Calculated properties

| Compound | Space group | Case | Functional | ΔE relative to the R3c configuration [meV atom⁻¹] |
|---|---|---|---|---|
| zinc lead oxide ZnPbO3 | R32 | 57% unlike-species pairs, R32 ordering | MACE-MPA-0 (machine-learned potential) | 5.003 |